First-principles data

[BLYP] TiMoCo6 intermetallic (space group P4/mmm, No. 123) (remark: doubtful: it includes the strain energy of another functional's geometry): energy of formation = -0.10 eV per atom
[HSE06] PdNi2AuSn2 intermetallic (space group Cmmm, No. 65): theoretical band gap = 0.00 eV
[PET-OMat-S (machine-learned potential)] Hg4SSe2Te (space group P-4m2): bulk modulus = 40 GPa
[LAK] SnGeTiO6 (space group P312): volume = 10.7 Å³ per atom